{"formula": "the reaction MoO2(acac)2* → MoO2(CH3C(O)CHC(CH2)O)(acac)* + H* on Mo(321) precovered with 5.4 CH3 per nm²", "case": "1.67 nm² cell, acac: acetylacetonate", "xc": "harmonic transition-state theory on optB88-vdW//rev-vdW-DF2", "remark": "the same calculation in rev-vdW-DF2 missed its lab check on clean surfaces' barriers; the layer rearranges into a higher form than its reference, and a lower one may exist; a stray imaginary mode, so a lower structure may lie near; the search may have missed a lower arrangement of the layer; may be too fast, as any rise to the separated fragments isn't counted", "200 °C forward rate constant, log10(k/s⁻¹)": 7.8, "300 °C forward rate constant, log10(k/s⁻¹)": 8.9, "400 °C forward rate constant, log10(k/s⁻¹)": 9.7}
{"formula": "4H-silicon carbide", "case": "Ga-Mg pair (Ga_Si–Mg_Si), 4H polytype, charge -1, spin 1, on the hexagonal site of Si and the quasi-cubic site of Si, about C1 symmetry, nucleus: Ga with 4 C at 1.98 to 1.99 Å, part of the defect, 1.98 Å from the atom with the most spin", "xc": "DD-PBE0 on HSE06 geometries", "remark": "the ground state is unsure; the isotropic part lacks core polarization", "Fermi contact term for ⁶⁹Ga [MHz]": -44.8, "⁶⁹Ga anisotropic hyperfine parameter b (A∥ = a + 2b) [MHz]": 2.37}